First-principles data

| Crystal | Space group | Case | Functional | Remark | Result |
|---|---|---|---|---|---|
| orthorhombic Bi3Al2In | Imm2 | - | DFT-r2SCAN | metallic, and in good metals electrons carry most of the heat; the lattice part leaves out scattering by electrons, so may be too high | lowest optical phonon at the zone centre (negative if imaginary) 34.37 cm⁻¹; mean lattice thermal conductivity at 300 K 9.608 W/(m K); mean lattice thermal conductivity at 300 K with a single isotope of each element 9.612 W/(m K) |
| RuPt2Ag | P4/mmm | - | DFT-PBEsol | - | lowest optical phonon at the zone centre (negative if imaginary) 87.33 cm⁻¹; resistivity from phonons at 300 K (in the basal plane) 11.68 μΩ cm; resistivity from phonons at 300 K (along c) 17.01 μΩ cm; electron-phonon coupling constant λ 0.415; electrons' mean free path at 300 K 6.485 nm |
| cubic AlMgCu6 | Fm-3m | fixed Pt6MgAl cell | DFT-HSE06 | - | lowest optical phonon at the zone centre (negative if imaginary) 66.77 cm⁻¹ |
| L12 FeNi3 | Pm-3m | (001) plane strained biaxially by +1.2% | DFT-r2SCAN | - | lowest optical phonon at the zone centre (negative if imaginary) 201.0 cm⁻¹ |